Within r²SCAN + SOC, free holes in barium calcium tin oxide Ba3CaSn2O6 (P-3m1, No. 164) is found to have a Seebeck coefficient at 300 K (doping 1e+18 per cm³) of 481 μV/K, a Seebeck coefficient at 300 K (doping 1e+19 per cm³) of 286 μV/K, a Seebeck coefficient at 300 K (doping 1e+20 per cm³) of 116 μV/K and a Seebeck coefficient at 300 K (doping 1e+21 per cm³) of 30 μV/K.
N-type conduction in Ga4As3N (P-43m, No. 215) was studied in r²SCAN + SOC (remark: The undoped crystal's own electrons and holes change the coefficient by 10 μV/K or more up to 10²⁰ per cm³ at 300 K, up to 10²⁰ at 600 K and up to 10²⁰ at 900 K, and the second set's often at heavier doping and lower temperature too. Those values, of which some even have their sign reversed, hang on the overlap, and on giving electrons and holes the same relaxation time. r2SCAN can close a real gap. HSE06 gives these bands no gap), where its Seebeck coefficient at 300 K (doping 1e+18 per cm³) equals 11 μV/K, its Seebeck coefficient at 300 K (doping 1e+19 per cm³) equals 10 μV/K and its Seebeck coefficient at 300 K (doping 1e+20 per cm³) equals -4 μV/K.
Within r²SCAN + SOC, free holes in potassium gold fluoride KAuF4 (I4/mcm, No. 140) (remark: The holes are so heavy that they may hop rather than move in bands, which the calculation assumes) is found to have a Seebeck coefficient at 300 K (doping 1e+18 per cm³) of 813 μV/K, a Seebeck coefficient at 300 K (doping 1e+19 per cm³) of 614 μV/K, a Seebeck coefficient at 300 K (doping 1e+20 per cm³) of 416 μV/K and a Seebeck coefficient at 300 K (doping 1e+21 per cm³) of 220 μV/K.
Within HSE06 + SOC, free holes in AgBaSF (P4/nmm, No. 129) is found to have a Seebeck coefficient at 300 K (doping 1e+18 per cm³) of 628 μV/K, a Seebeck coefficient at 300 K (doping 1e+19 per cm³) of 430 μV/K, a Seebeck coefficient at 300 K (doping 1e+20 per cm³) of 234 μV/K and a Seebeck coefficient at 300 K (doping 1e+21 per cm³) of 57 μV/K.
Within r²SCAN + SOC, n-type conduction in tetragonal perovskite SrCsCl3 is found to have a Seebeck coefficient at 300 K (doping 1e+18 per cm³) of -382 μV/K, a Seebeck coefficient at 300 K (doping 1e+19 per cm³) of -193 μV/K and a Seebeck coefficient at 300 K (doping 1e+20 per cm³) of -59 μV/K.
N-type conduction in ZrP2Se6 (R3, No. 146) was studied in HSE06 + SOC, where its Seebeck coefficient at 300 K (doping 1e+18 per cm³) equals -648 μV/K, its Seebeck coefficient at 300 K (doping 1e+19 per cm³) equals -450 μV/K, its Seebeck coefficient at 300 K (doping 1e+20 per cm³) equals -259 μV/K and its Seebeck coefficient at 300 K (doping 1e+21 per cm³) equals -96 μV/K.
Free holes in lead telluride Pb2Te3 (C2/c, No. 15) was studied in r²SCAN + SOC (remark: The undoped crystal's own electrons and holes change the coefficient by 10 μV/K or more up to 10¹⁸ per cm³ at 300 K, up to 10¹⁹ at 600 K and up to 10²⁰ at 900 K, and the second set's often at heavier doping and lower temperature too. Those values hang on the gap, and on giving electrons and holes the same relaxation time. r2SCAN usually makes a gap too narrow. HSE06 gives these bands a gap of 0.42 eV), where its Seebeck coefficient at 300 K (doping 1e+18 per cm³) equals 495 μV/K, its Seebeck coefficient at 300 K (doping 1e+19 per cm³) equals 315 μV/K, its Seebeck coefficient at 300 K (doping 1e+20 per cm³) equals 142 μV/K and its Seebeck coefficient at 300 K (doping 1e+21 per cm³) equals 40 μV/K.
Holes in Cu2CdSiTeS3 (Cm) was studied in HSE06 + SOC, where its Seebeck coefficient at 300 K (doping 1e+18 per cm³) equals 589 μV/K, its Seebeck coefficient at 300 K (doping 1e+19 per cm³) equals 392 μV/K, its Seebeck coefficient at 300 K (doping 1e+20 per cm³) equals 203 μV/K and its Seebeck coefficient at 300 K (doping 1e+21 per cm³) equals 65 μV/K.
Within HSE06 + SOC, n-type conduction in rubidium vanadium oxide RbV3O8 (P21/m, No. 11) is found to have a Seebeck coefficient at 300 K (doping 1e+18 per cm³) of -644 μV/K, a Seebeck coefficient at 300 K (doping 1e+19 per cm³) of -446 μV/K, a Seebeck coefficient at 300 K (doping 1e+20 per cm³) of -248 μV/K and a Seebeck coefficient at 300 K (doping 1e+21 per cm³) of -68 μV/K.
Within HSE06 + SOC, free holes in NaCl-type SnTe is found to have a Seebeck coefficient at 300 K (doping 1e+18 per cm³) of 166 μV/K, a Seebeck coefficient at 300 K (doping 1e+19 per cm³) of 87 μV/K and a Seebeck coefficient at 300 K (doping 1e+20 per cm³) of 58 μV/K.
Free holes in bismuth scandium sulfide BiSc3S6 (P21/m, No. 11) was studied in HSE06 + SOC, where its Seebeck coefficient at 300 K (doping 1e+18 per cm³) equals 528 μV/K, its Seebeck coefficient at 300 K (doping 1e+19 per cm³) equals 331 μV/K, its Seebeck coefficient at 300 K (doping 1e+20 per cm³) equals 147 μV/K and its Seebeck coefficient at 300 K (doping 1e+21 per cm³) equals 38 μV/K.
Free holes in Ca4P6N12S (I-43m, No. 217) was studied in r²SCAN + SOC, where its Seebeck coefficient at 300 K (doping 1e+18 per cm³) equals 710 μV/K, its Seebeck coefficient at 300 K (doping 1e+19 per cm³) equals 512 μV/K, its Seebeck coefficient at 300 K (doping 1e+20 per cm³) equals 317 μV/K and its Seebeck coefficient at 300 K (doping 1e+21 per cm³) equals 143 μV/K.